We ran HSE06+D3 on a nanosheet of AlInS3 in Cmc21 (3-layer slab) and found that its cleaving energy is 0.2 J m-2.
We ran HSEsol on Fe2Sr2OSe2F2 in I4/mmm (remark: doubtful) and found that its calculated energy gap is 1.3 eV.
We ran r2SCAN meta-GGA on the (101) surface of CoCu2Br4 in I-42m (4.9 Å thick film) and found that its E_vac − E_VBM is 5.6 eV.
When the (100) surface of Ti4HfC5 in C2/m (8.9 Å thick film) is calculated with HSE06 hybrid DFT, the vacuum work function is 4.0 eV.
When a neutral titanium vacancy in AlCuRhTi in F-43m (32-atom cell, chemical potentials of the pure elements) is calculated with r2SCAN meta-GGA, the defect formation energy is 2.1 eV.
When a (101) film of LaSc5Zn4 (about 10 Å thick (on the ordered crystal's own axes), with Hf for the outermost Sc) is calculated with vdW-DF2, the vacuum work function is 4.0 eV.
When Cd2SrBaCs4As4 in I-42m is calculated with PET-OMAD-S+D3(BJ) (machine-learned potential), the polycrystalline transverse sound velocity is 1.405 km/s and the Debye temperature Θ_D from the average sound velocity is 146.0 K.
We ran optPBE-vdW on Co2Ge3O8 in C2/m and found that its largest atomic spin magnetic moment is 2.577 μB.
We ran MACE-MPA-0 (machine-learned potential) on Sn3Ru2Ti3 in P-62m and found that its formation enthalpy is -0.4 eV per atom.
We ran DFT (PBEsol) on Nb2PdAl3 in P63/mmc (remark: without LO-TO splitting) and found that its highest phonon wavenumber at q = 0 (without LO–TO splitting) is 525 cm^-1.
When a platinum dopant on a nickel site in Ni2Rh7 in P-31m (site fraction 1/6) is calculated with TM (remark: doubtful: it includes the strain energy of another functional's geometry), the energy of substitution is -0.3 eV.
We ran TM on a neutral nitrogen vacancy (site 4 of 5) in Al3Ga3N5P in Pm (24-atom cell, chemical potentials of the pure elements) (remark: doubtful: it includes the strain energy of another functional's geometry) and found that its defect formation energy is 3.1 eV.
When the (0001) surface of Cu2IrMg4 in R-3m (7.0 Å thick film) is calculated with MACE-MPA-0 (machine-learned potential), the γ_surf is 0.8 J m-2.
When the (110) surface of Nb4Ta3 in I4/mmm (9.3 Å thick film) is calculated with r2SCAN meta-GGA, the vacuum work function is 4.7 eV.
When δ-AuSn in P63/mmc is calculated with DFT (PBEsol), the average DOS within approximately ±0.4 eV of the Fermi level is 0.340 states/eV per atom.
We ran DFT (PBEsol) on the (10-10) surface of Pd2NiTe6 in P-31m (11.9 Å film) (remark: doubtful) and found that its average DOS within approximately ±0.2 eV of the Fermi level is 0.508 states/eV per atom.
We ran DFT (PBEsol) on a neutral Ga-on-P antisite in Ca4GaP in P4/mmm (24-atom cell) and found that its average DOS within approximately ±0.4 eV of the Fermi level is 0.658 states/eV per atom.
We ran r2SCAN meta-GGA on TiCdO3 in Pmc21 and found that its lattice constant a is 7.612 Å, its b is 5.321 Å and its cell length c is 5.443 Å.
When a neutral lithium vacancy in LiF in I4/mmm ((001)-oriented, in-plane biaxial strain of -1.6%, supercell size 32 atoms) is calculated with r²SCAN+D4, the net magnetic moment of the simulation cell (spin only) is 1 μB and the largest atomic spin magnetic moment is 0.095 μB.
When InGa6PN3Sb3 in Cm is calculated with DFT (PBEsol), the average DOS within approximately ±0.4 eV of the Fermi level is 0.242 states/eV per atom.
When the (010) surface of CoCr2C in Pnma (9.7 Å thick film) is calculated with DFT (PBEsol), the average nearest-neighbor distance ⟨d_NN⟩ is 1.965 Å, the geometric slab thickness excluding atomic radii is 8.618 Å and the shortest interatomic distance is 1.895 Å.
When MnPbAg2Cl6 in R-3 is calculated with PET-OMat-S (machine-learned potential) (remark: without LO-TO splitting), the highest phonon wavenumber at q = 0 (without LO–TO splitting) is 230 cm^-1.
We ran sX-LDA on the (100) surface of Al2InP2Sb in I-4m2 (8.2 Å thick film) and found that its E_vac − E_VBM is 5.3 eV.
When a neutral cobalt vacancy (site 3 of 5) in Co3Nb in P3m1 (36-atom host supercell) is calculated with DFT (PBEsol) (remark: not the ground state), the mean outward displacement of first-shell atoms from the defect site is -0.042 Å and the maximum atomic displacement in the host lattice is 0.144 Å.
When neutral xenon at an interstitial site in Mg2BaAs2O8 in R-3 (52-atom cell, chemical potentials of the pure elements) is calculated with rev-vdW-DF2 (remark: doubtful: it includes the strain energy of another functional's geometry), the defect formation energy is 5.6 eV.
We ran PET-OMat-S (machine-learned potential) on Fe3B4 in Immm and found that its lowest optical phonon frequency at Γ (imaginary shown as negative) is 134.9 cm^-1.
When a lead dopant on an indium site in FeInB2O6 in R-3 (site fraction 1/4) is calculated with HSE06 hybrid DFT (remark: not the ground state; doubtful: it includes the strain energy of another functional's geometry), the energy of substitution is 2.7 eV.
We ran DFT-LDA on the (110) surface of AgZr2Hf in P4/mmm (6.7 Å thick film) (remark: doubtful: it includes the strain energy of another functional's geometry) and found that its γ_surf is 2.1 J m-2.
We ran HISS+SOC on the (110) surface of Ta3HfSi2 in Fmm2 (4.4 Å thick film) and found that its vacuum work function is 4.1 eV.
When the (100) surface of Ni2Pd5 in I4/mmm (6.7 Å thick film) is calculated with r2SCAN meta-GGA (remark: doubtful), the vacuum work function is 4.6 eV.
We ran optB88-vdW on a neutral selenium vacancy (site 3 of 3) in HfSeTe in Cm (27-atom cell, chemical potentials of the pure elements) (remark: doubtful: it includes the strain energy of another functional's geometry) and found that its defect formation energy is 3.9 eV.
We ran DFT (PBEsol) on a carbon dopant on a nitrogen site (site 2 of 2) in InHf4N3 in P63/mmc (site fraction 1/18) and found that its energy of substitution is 1.3 eV.